Simulation summary

amorphous mixed oxide of indium, gallium and zinc in the atomic proportions 4:1:1, O atom (bonded to 2 In and 2 Ga; 2.93 Å from the defect) at an O vacancy holding one H (charge -1; as H on metal; the missing O was bonded to 3 In and 1 Zn; nearest metals Ga at 1.7 Å, In at 1.7 Å, In at 2.5 Å, In at 2.9 Å and Zn at 3.2 Å) by r2SCAN (remark: such values missed their lab check; a learned potential made the glass; metals trap two of the electrons, and in HSE06 such forms are almost never as stable as charge +1) → quadrupole coupling C_Q of ¹⁷O 3.41 MHz, field-gradient asymmetry η 0.67
Bi2LaLi (P4/nmm), r2SCAN structure by HSE06 + Boltzmann transport with a constant mean free path (remark: the same calculation in r2SCAN missed its lab check; without dispersion, so weakly bound layers or chains may lie too far apart; so anisotropic that a polycrystal's value can lie far from the mean) → ordinary weak-field Hall coefficient at 295 K (negative if electron-like) (field along a) -19.6 ×10⁻¹⁰ m³/C, ordinary weak-field Hall coefficient at 295 K (negative if electron-like) (field along c) 5.45 ×10⁻¹⁰ m³/C, ordinary weak-field Hall coefficient at 295 K (negative if electron-like) (averaged over directions) -11.3 ×10⁻¹⁰ m³/C
ferroelectric Pca2_1 Hf0.5Zr0.5O2(001) film sandwiched between Al(111) electrodes under short-circuit conditions, 8 cation planes thick, ordered alloy, fcc Al strained to fit the film, abrupt single-domain model, polarization counted from cubic fluorite by PBEsol with a finer k-mesh on r²SCAN+rVV10 geometries (remark: the same calculation in r2SCAN+rVV10 missed its lab check; the electrode is strained by up to 6.9%; includes any change in the interface's bonding) → change in the electron barrier on polarization switching (pointing away from the electrode minus toward it) -0.01 eV
Ir (Fm-3m), under a constant hydrostatic pressure of 4 GPa, in shear on (111) along [11-2], other stresses relaxed, stress and strain counted from the hydrostatic state by r2SCAN → lowest phonon frequency (over a small supercell's wavevectors without the translations, negative if imaginary, at 7% shear strain) 2.31 THz, lowest phonon frequency (over a small supercell's wavevectors without the translations, negative if imaginary, at 10.5% shear strain) 0.99 THz
two-Si-backed N dangling-bond trap near Si3N4 on polar-face Al0.25Ga0.75N, 2.7 Å into the amorphous Si3N4 from interface 1, the metal face, (0001), of Al0.25Ga0.75N against Si3N4, total charge 0, reaction: N• + H2 → N-H + H by r²SCAN+rVV10 + transition-state theory with a kT/h prefactor (remark: one path at one site in one model; the released atom ends up bonded, not free; not checked against measurements) → log10 of the zero-point-corrected forward rate per second (at 125 °C) 10.6, log10 of the zero-point-corrected forward rate per second (at 400 °C) 11.8, log10 of the zero-point-corrected reverse rate per second (at 125 °C) -6.8, log10 of the zero-point-corrected reverse rate per second (at 400 °C) 1.5
a-InGaZnO4, Zn atom (bonded to 5 O; 3.45 Å from the defect) at interstitial H (charge +1; as a hydroxyl; nearest metals In at 2.4 Å, In at 2.7 Å, Zn at 2.8 Å, Ga at 2.8 Å and In at 2.9 Å) by HSE06 on r²SCAN geometries (remark: such values missed their lab check; a learned potential made the glass; the sign means little, as η is near 1) → quadrupole coupling C_Q of ⁶⁷Zn -11.6 MHz
HfO4Zr (Pc), silicon at the hafnium position, an ordered alloy, in its lowest form at each charge by r2SCAN (remark: not checked against measurements) → transition level above valence band (0/-1) 4.00 eV, pressure coefficient of the transition level's height above the valence band (0/-1) -23 meV/GPa, pressure coefficient of the transition level's depth below the conduction band (0/-1) 36 meV/GPa
Pca2₁ Hf0.5Zr0.5O2 with 6.25% Y on cation sites, compensated by vacancies on 1.56% of O sites, (111) film at 0% biaxial strain, one quasi-random Hf15Zr15Y2O63 cell by HSE06 on r²SCAN+rVV10 geometries (remark: not checked against measurements) → calculated band gap (counting any defect levels) 4.90 eV
Al2O3 (amorphous), one N2 molecule, at one cell's bottleneck, centred 1.65 Å from the nearest atom of the undisturbed glass, closest contact N to Al 1.89 Å, at the transition state by r²SCAN+rVV10 (remark: a learned potential made the glass; bonds of the glass change; for the intact gas, which may also react with the glass; the gas only turns or shifts at the saddle; the gas is partly an ion, which semilocal DFT favours; a lower path may be missing) → Bader charge of the molecule -0.32 e, bond length in the molecule 1.110 Å, largest displacement of an atom of the glass 0.80 Å, strain energy of the glass 2.78 eV, strain energy that stays once the gas is removed 0.34 eV
elementary step Mo(C6H6)2* → Mo(C6H6)* + C6H6* on Mo(110) in the presence of 1.1 preadsorbed C6H6 per nm², 1.75 nm² cell by RPBE//rev-vdW-DF2 (remark: the barrier may be too high, as the path starts above the reactants' lowest state; a lower path, on which other bonds change too, may exist; the path may rise further; only an estimate, as no saddle converged; the reactant is unbound in this method, so this means little) → activation barrier from the adsorbed reactant 1.63 eV
wurtzite GaN (P63mc), interstitial F, net spin 0 μB at charge +1 and 1 μB at charge 0 by r2SCAN (remark: one charge is never the lowest (negative U); one vibration describes it poorly; such values missed their lab check) → effective phonon energy (charge +1, along the +1/0 configuration coordinate) 30 meV, effective phonon energy (charge 0, along the +1/0 configuration coordinate) 31 meV
ferroelectric orthorhombic HfO2, boron at the oxygen position, on the 4a site with 3 Hf + 1 O neighbours at a mean 2.21 Å by HSE06 (remark: the host's gap may be too narrow) → transition level above valence band (-1/-3) 4.66 eV, transition level below conduction band (-1/-3) 1.41 eV
SnCl4 + SiH2Cl2 → SnHCl3 + SiHCl3 (gas-phase ligand exchange) by ωB97X-D3(BJ) → Sn-Cl distance (reacting bond in the first reactant) 2.28 Å, Sn-Cl Mayer bond order (reacting bond in the first reactant) 1.04, Hirshfeld charge on the Sn in the first reactant 0.56 e, Si-H distance (reacting bond in the second reactant) 1.47 Å, Si-H Mayer bond order (reacting bond in the second reactant) 0.94, Hirshfeld charge on the Si in the second reactant 0.35 e
C2H5 adsorbed on the Al-terminated (001) face of θ-CuAl2 after nitrogen preadsorption to 10.9 atoms per nm², 1.46 nm² cell by rev-vdW-DF2 (remark: this method missed its lab check on clean surfaces; the surface itself rearranges; may include a further rebuilding of the surface) → formation energy (against CH4(g) and H2(g)) 1.13 eV, change in adsorption energy from the clean surface (positive if weaker) 0.28 eV
elementary step *WO2Cl2 + *BH2 → *WO2Cl + *BH2Cl on the W(110) surface by harmonic transition-state theory on RPBE//rev-vdW-DF2 (remark: a pose with a barely broken bond is lower; an earlier saddle may be higher) → log10 of the forward rate constant in s⁻¹ (200 °C, per site at unit coverages) 6.6, log10 of the forward rate constant in s⁻¹ (300 °C, per site at unit coverages) 7.5, log10 of the forward rate constant in s⁻¹ (400 °C, per site at unit coverages) 8.2
Si28B24N54C8H10 model of amorphous SiBCN with 8 at.% hydrogen, reaction Si-C + HF → Si-F + H-C of one molecule with one Si-C bond, at one 1.82 Å bond picked for a low transition state, with the attacked Si bonded to 3 N and 1 C, and the leaving C to 1 B and 2 Si at angles of 106° and 133° to the bond by PBE0-D3(BJ) on r²SCAN+rVV10 geometries (remark: not checked against measurements; the glass is a bond-switching model; other bonds change too; this glass's gap and easiest reactions may be those of defects; counted from a lower form of the glass) → energy of the molecule beside the bond before it reacts (relative to the free gas and the empty glass) -0.69 eV
bare Cu2O(111), ordered monolayer of the phosphonic acid C6H6F9O3P (R-PO(OH)2 → RPO3H* + H*, R = 1H,1H,2H,2H-perfluorohexyl, H* on a surface anion), 3.23 molecules per nm², 1 per cell by BEEF-vdW on rev-vdW-DF2 geometries (remark: not checked against measurements; a non-stoichiometric surface may be more stable; includes a rearrangement of the surface) → reaction energy per molecule (from the uncoated surface and the gas, negative if favourable) -2.50 eV
zinc-blende SZn (F-43m), copper at the zinc position, in its lowest form at each charge by HSE06 (remark: not checked against measurements) → change in formation energy at a hydrostatic volume change of -1.5% (charge 0) -19 meV, change in formation energy at a hydrostatic volume change of +1.5% (charge 0) 18 meV, change in formation energy at -2% biaxial strain in the (001) plane in the most favourable orientation (charge 0) -69 meV, change in formation energy at +2% biaxial strain in the (001) plane in the most favourable orientation (charge 0) -66 meV, change in formation energy at -1% strain under uniaxial stress along [110] in the most favourable orientation (charge 0) -23 meV, change in formation energy at +1% strain under uniaxial stress along [110] in the most favourable orientation (charge 0) -17 meV
thermal ALD of IrAl on Al/Ir-terminated IrAl(110) from IrCp(CO)2, then AlI3, then H2, doses: 10 Pa for 2 s then 100 Pa for 10 s then 100 Pa for 10 s, with 5 s purges by a mean-field microkinetic model on RPBE//rev-vdW-DF2 (worse than guessing on published processes) (remark: this model missed its lab check; the model has no sink for the precursor's carbon, so any that stays limits growth; no sign that the precursor is stable) → highest temperature of the ALD window (scanned from 50 to 400 °C) 250 °C
P21/c monoclinic phase of Hf0.5Zr0.5O2 with Sn dopants occupying 37.5% of cation sites, stress-free, one quasi-random Sn12Hf10Zr10O64 cell by PBEsol (remark: not checked against measurements; the monoclinic phase is strongly distorted) → mean optical permittivity 5.00
c-Si, zinc-lithium pair (Zn(Si)–Li(i)), charge -1, C3v symmetry, atom: the defect's Li, with 1 Zn and 9 Si as neighbours by r2SCAN → on-site force constant (stiffest axis, with all other atoms held) 4.86 eV/Å², on-site force constant (middle axis, with all other atoms held) 3.78 eV/Å², on-site force constant (softest axis, with all other atoms held) 3.74 eV/Å²
amorphous Si3N4 with areal densities of 4.3 × 10¹⁴ NH2/cm² and 4.3 × 10¹⁴ NH/cm², surface N atom (bonded to 3 H and Si; donating an H bond to F, donating 2 H bonds to N; 0.9 Å below the adsorbate-free surface's top heavy atom) beside reacted MoF6 (split into F5Mo (on N) and F (on Si)), coverage 0.86 per nm² by HSE06 ΔSCF on r²SCAN+rVV10 geometries (remark: its lab check passed, but had no case like this; one small patch, and a learned potential made the glass; the surface is metastable, as it has a lower form; other products may be lower) → core-level N 1s binding energy (from the vacuum level of the adsorbate-free surface, calibrated to one measured line) 404.46 eV, core-level N 1s binding-energy shift (relative to the substrate's own line) 3.39 eV
Cd2PdSr (Cmcm), r2SCAN structure, axes a < c < b by LAK + Boltzmann transport with a constant mean free path (remark: not checked against measurements) → transverse orbital magnetoresistance Δρ/ρ (averaged over three axes, with field times mean free path at 100 T nm) 2.8 %, transverse orbital magnetoresistance Δρ/ρ (averaged over three axes, with field times mean free path at 1000 T nm) 64 %, longitudinal orbital magnetoresistance Δρ/ρ (averaged over three axes, with field times mean free path at 100 T nm) 1.1 %, longitudinal orbital magnetoresistance Δρ/ρ (averaged over three axes, with field times mean free path at 1000 T nm) 20 %
bare Ru(0001) vs. methylated a-SiO2 as a SiOCH model (2.8 nm⁻² Si-CH3, 1.4 nm⁻² OH), initial uptake of (benzene)(1,3-cyclohexadiene)ruthenium after the inhibitor acetylacetone (enol) (100 Pa; a full layer wherever it stays), precursor at 10 Pa by transition-state theory on rev-vdW-DF2//r²SCAN+rVV10 (no better than guessing on published processes) (remark: this method missed its lab check on sticking probabilities; first steps on ideal surfaces, not a film's selectivity; one patch of a glass that a learned potential made; the limits are for a further step that takes 1 s or no time; the slab may have a lower form; this approach missed its lab check on selectivity; uptake on Ru(0001) may be too high; uptake on SiOCH may be too low) → lower limit of log10 of the uptake rate on Ru(0001) over that on SiOCH (150 °C) 2.7, lower limit of log10 of the uptake rate on Ru(0001) over that on SiOCH (250 °C) 2.4, lower limit of log10 of the uptake rate on Ru(0001) over that on SiOCH (350 °C) 2.2, upper limit of log10 of the uptake rate on Ru(0001) over that on SiOCH (150 °C) 6.0, upper limit of log10 of the uptake rate on Ru(0001) over that on SiOCH (250 °C) 7.6, upper limit of log10 of the uptake rate on Ru(0001) over that on SiOCH (350 °C) 8.7
aqueous-phase [Fe(NO3)2(H2O)4]+, octahedral, sextet, ligand bound by 2 O; ligand, in any protonation state: nitrate by B3LYP-D4/C-PCM with no outer waters → bond length from Fe to the ligand's O 2.002 Å, shortest bond length from Fe to water 2.040 Å, longest bond length from Fe to water 2.078 Å
wurtzite Zn0.67Mg0.33O with 8.33% Be on the cation sublattice, stress-free, one quasi-random Zn28Mg16Be4O48 cell by LDA (remark: not checked against measurements) → static permittivity perpendicular to c (at fixed strain) 7.64, static permittivity along c (at fixed strain) 8.52
gas-phase ion-pair formation e⁻ + Nb(NtBu)F2 → NbF2⁻ + NtBu⁺ (rearranged) + e⁻ by PBE0-D3(BJ)//ωB97X-D3(BJ) (remark: not checked against measurements) → thermochemical threshold energy at 0 K 10.13 eV
gas-phase IrO2(OH)⁺ production via e⁻ + IrO2(OH)2 → IrO2(OH)⁺ + OH + 2e⁻ by PBE0-D3(BJ)//ωB97X-D3(BJ) (remark: not checked against measurements) → thermochemical threshold energy at 0 K 11.94 eV
InP (F-43m), in uniaxial strain normal to (100), lateral lattice held by PBEsol → true tensile stress (at 1.2% tensile strain) 1.12 GPa, true tensile stress (at 3% tensile strain) 2.74 GPa, true tensile stress (at 6% tensile strain) 5.29 GPa, true tensile stress (at 9% tensile strain) 7.62 GPa, true tensile stress (at 12% tensile strain) 9.73 GPa, true tensile stress (at 15% tensile strain) 11.6 GPa
indium gallium oxide (amorphous, 1 In per 2 Ga), In atom (bonded to 6 O; 2.65 Å from the defect) at interstitial H (charge -1; as a hydroxyl; nearest metals In at 2.4 Å, In at 2.7 Å, In at 2.7 Å, In at 2.8 Å and In at 3.0 Å) by r2SCAN (remark: such values missed their lab check, which had only other elements; a learned potential made the glass; it may ionize in a larger cell; metals trap two of the electrons, and in HSE06 such forms are almost never as stable as charge +1; includes a lasting rearrangement of the glass) → quadrupole coupling C_Q of ¹¹⁵In -188 MHz, field-gradient asymmetry η 0.28
t-HfO2:In (P42/nmc) with 6.25% In on the cation sublattice and 1.56% charge-compensating V_O on the O sublattice, clamped to the polar phase's (111) plane at -2% biaxial strain, in its own lowest orientation, one quasi-random Hf30In2O63 cell by r²SCAN+rVV10 (remark: the tetragonal cell is distorted, and is tetragonal only on average) → density 10.031 g/cm³, effective polar phonon frequency 290 cm-1
bare Ru(0001), (cyclopentadienyl)tris(dimethylamido)hafnium adsorbed on a full inhibitor layer of ethanol (bound by EtOH → C2H5O* + ½ H2; 5.7 per nm²), less one molecule per cell,, 1.57 nm² cell, gas at 10 Pa by transition-state theory on rev-vdW-DF2//r²SCAN+rVV10 (remark: not checked against measurements; with estimated vibrations) → log10 of the equilibrium fractional coverage by the intact molecule, ignoring reactions (250 °C) -10.4